Computed values

Q: What does LAK on r²SCAN geometries give for an O atom (bonded to 2 In and 2 Zn; 2.72 Å from the defect) at an O vacancy holding two H (charge 0; as two H on metals; the missing O was bonded to 2 In, 1 Ga and 1 Zn; nearest metals Zn at 2.1 Å, Ga at 2.1 Å, In at 2.2 Å, In at 2.3 Å and In at 3.4 Å) in amorphous 5:1:3 indium-gallium-zinc oxide (remark: such values missed their lab check; a learned potential made the glass)?
A: The oxygen-17 quadrupolar coupling C_Q is -2.87 MHz.

Q: What does LAK on r²SCAN geometries give for an O atom (bonded to 4 In; 3.53 Å from the defect) (the lower in coupling of 2 such) at interstitial H (charge +1; as a hydroxyl; nearest metals In at 2.6 Å, In at 2.7 Å, In at 2.8 Å, In at 2.9 Å and In at 3.0 Å) in amorphous InZnO_x (In/Zn = 2/1) (remark: such values missed their lab check; a learned potential made the glass)?
A: The oxygen-17 quadrupolar coupling C_Q is 1.10 MHz.

Q: What does LAK on r²SCAN geometries give for an O atom (bonded to 2 In and 1 Ga; 3.81 Å from the defect) at an O vacancy holding one H (charge -1; as H on metal; the missing O was bonded to 2 In, 1 Ga and 1 Zn; nearest metals Ga at 2.1 Å, In at 2.1 Å, Zn at 2.5 Å, In at 2.5 Å and In at 3.6 Å) in amorphous 3:2:1 indium-gallium-zinc oxide (remark: such values missed their lab check; a learned potential made the glass; metals trap two of the electrons, and in HSE06 such forms are almost never as stable as charge +1; includes a lasting rearrangement of the glass)?
A: The oxygen-17 quadrupolar coupling C_Q is 5.06 MHz.

Q: What does HSE06 on r²SCAN geometries give for an O atom (bonded to 2 Ga and 2 Zn; 3.67 Å from the defect) at an O vacancy (charge 0; the missing O was bonded to 3 Ga and 1 Zn; nearest metals Ga at 1.4 Å, Ga at 1.8 Å, Ga at 2.4 Å, Zn at 2.5 Å and Ga at 3.7 Å) in amorphous 1:4:1 indium-gallium-zinc oxide (remark: such values missed their lab check; a learned potential made the glass)?
A: The oxygen-17 quadrupolar coupling C_Q is -2.29 MHz.

Q: What does HSE06 on r²SCAN geometries give for an O atom (bonded to 1 Ga and 2 Zn; 3.57 Å from the defect) at an O vacancy holding one H (charge -1; as H on metal; the missing O was bonded to 2 In and 1 Ga; nearest metals In at 1.6 Å, Ga at 2.4 Å, In at 2.4 Å, Ga at 2.8 Å and Zn at 3.1 Å) in amorphous 2:3:1 indium-gallium-zinc oxide (remark: such values missed their lab check; a learned potential made the glass; metals trap two of the electrons, and in HSE06 such forms are almost never as stable as charge +1)?
A: The oxygen-17 quadrupolar coupling C_Q is 4.88 MHz.

Task: estimate the DFT-r2SCAN result for an O atom (bonded to 1 In, 1 Ga and 1 Zn; 3.75 Å from the defect) at an O vacancy (charge 0; the missing O was bonded to 2 In, 1 Ga and 1 Zn; nearest metals Zn at 1.7 Å, Ga at 1.7 Å, In at 2.4 Å, In at 2.4 Å and Ga at 3.3 Å) in amorphous 4:1:1 indium-gallium-zinc oxide (remark: such values missed their lab check; a learned potential made the glass).
Answer: oxygen-17 quadrupolar coupling C_Q 5.02 MHz and EFG tensor asymmetry 0.43

Q: What does DFT-r2SCAN give for an O atom (bonded to 3 Ga; 3.04 Å from the defect) at an O vacancy holding one H (charge -1; as H on metal; the missing O was bonded to 1 In and 2 Ga; nearest metals Ga at 1.6 Å, In at 1.7 Å, Ga at 2.2 Å, Ga at 3.3 Å and In at 3.4 Å) in amorphous InGaO_x (In/Ga = 1/5) (remark: such values missed their lab check; a learned potential made the glass; metals trap two of the electrons, and in HSE06 such forms are almost never as stable as charge +1; includes a lasting rearrangement of the glass)?
A: The oxygen-17 quadrupolar coupling C_Q is 5.38 MHz and the EFG tensor asymmetry is 0.86.

Q: What does HSE06 on r²SCAN geometries give for an O atom (bonded to 3 In and 1 Ga; 3.95 Å from the defect) at interstitial H (charge +1; as a hydroxyl; nearest metals Ga at 2.5 Å, In at 2.6 Å, Ga at 2.6 Å, Ga at 2.7 Å and In at 2.8 Å) in amorphous In-Ga oxide (In:Ga = 1:1) (remark: such values missed their lab check; a learned potential made the glass; includes a lasting rearrangement of the glass)?
A: The oxygen-17 quadrupolar coupling C_Q is -2.33 MHz.

Q: What does DFT-r2SCAN give for an O atom (bonded to 3 Ga at 1.81 to 2.21 Å) in Ga₂O₃ in the amorphous state (defect-free, melt-quenched sample 7) (remark: such values missed their lab check; a learned potential made the glass)?
A: The oxygen-17 quadrupolar coupling C_Q is 4.22 MHz and the EFG tensor asymmetry is 0.39.

Q: What does DFT-r2SCAN give for an O atom (bonded to 2 Ga and 1 Zn; 3.42 Å from the defect) at an O vacancy holding one H (charge +1; as H on metal; the missing O was bonded to 1 Ga and 3 Zn; nearest metals Ga at 1.8 Å, Zn at 2.0 Å, Zn at 2.3 Å, Zn at 2.8 Å and Ga at 3.4 Å) in amorphous In-Ga-Zn oxide (In:Ga:Zn = 1:3:6) (remark: such values missed their lab check; a learned potential made the glass)?
A: The oxygen-17 quadrupolar coupling C_Q is 3.94 MHz and the EFG tensor asymmetry is 0.84.

Q: What does LAK on r²SCAN geometries give for an O atom (bonded to 1 In and 2 Ga; to 1 In, 2 Ga and 1 Zn without the defect; 2.00 Å from the defect) at an O vacancy (charge +2; the missing O was bonded to 1 In and 2 Ga; nearest metals Ga at 2.1 Å, Ga at 2.3 Å, In at 3.2 Å, In at 3.4 Å and Ga at 3.5 Å) in amorphous In-Ga-Zn oxide (In:Ga:Zn = 1:2:1) (remark: such values missed their lab check; a learned potential made the glass; the structure isn't a minimum in HSE06; includes a lasting rearrangement of the glass)?
A: The oxygen-17 quadrupolar coupling C_Q is -3.64 MHz.

Q: What does HSE06 on r²SCAN geometries give for an O atom (bonded to 2 Ga and 1 Zn at 1.83 to 1.91 Å) in amorphous Ga-Zn oxide (Ga:Zn = 1:2) (defect-free, quenched sample 5) (remark: such values missed their lab check; a learned potential made the glass)?
A: The oxygen-17 quadrupolar coupling C_Q is 6.02 MHz.